Simulation summary

Cs2BaSrTe2F2 (space group P4mm, No. 99)
functional: DFT-HSE06
remark: doubtful: the cell and its end members may not have kept one structure
ΔE_mix vs. P4/nmm CsBaTeF and P4/nmm CsSrTeF: 4.569 meV atom⁻¹